Compound	Method	Result
I4/mmm HfH2(101) on Pnma GeS(100)	r2SCAN+rVV10	shortest distance across 2.39 Å; interface dipole 0.274 eV
MoSe2 on PdSe2	r2SCAN+rVV10 with HSE06 band edges	electron barrier from the lower sheet into the upper -0.130 eV